First-principles data

InGaSe2Te2 in P1 / PET-MAD-S 1.6+D3(BJ) (machine-learned potential) / B_0 31 GPa
Ba₂NiCu in R3m, (112̄0)-oriented surface, film thickness 4.3 Å / HSE (remark: doubtful: it includes the strain energy of another functional's geometry) / surface energy γ 0.45 J/m2
NiFe, thin (110)-oriented layer, approx. thickness: 10 Å, orientation: {110} (parent cubic basis), substitution: Mn for outermost Fe / HSE12s / magnetic moment per atom 2.20 Bohr magnetons per atom
Nb2Sn3S6Se4 in P1, In substituting for Sn (next to 4 S and 2 Se), 1 in 6 / HSE06+D3(BJ) / calculated electronic gap between occupied and empty levels 0.000 eV
BaSrIr₂O₆ in P3m1 / vdW-DF-cx (remark: doubtful: it includes the strain energy of another functional's geometry) / mixing enthalpy with respect to P63mc BaIrO₃ and P63mc SrIrO₃ 8.033 meV atom⁻¹
AgCu3 in P4/mmm, (110) surface, 5.7 Å film / GGA-PBEsol (remark: doubtful) / DOS near E_F (about ±0.2 eV) 0.390 states/eV per atom
BeZnS₂ in Pna2₁, (100)-oriented surface, film thickness 9.3 Å / r²SCAN+D3(BJ) / surface energy γ 0.73 J/m2
alpha-ruthenium triiodide in R3̄ / rVV10 / atomic volume 32.6 Å3/atom
Sc5RhAg4 in P4/mmm, Ti substituting for Sc (next to 8 Ag), 1 in 20 / MACE-MPA-0 (machine-learned potential) / ΔE_sub 0.93 eV
Mg₆IrPd₂ in P3̄m1, neutral vacancy on the magnesium sublattice (next to 1 Ir, 3 Mg and 3 Pd), 36 atoms per supercell, pure elements as reference / rev-vdW-DF2 (remark: doubtful: it includes the strain energy of another functional's geometry) / energy of formation 0.43 eV
Mg₆Ag₂Ga in P3̄m1 / r²SCAN (remark: doubtful) / DOS near E_F (about ±0.4 eV) 0.265 states/eV per atom
Pd3Cu2In in Cmmm, (010) surface, 6.2 Å film / HSE / calculated energy gap 0.00 eV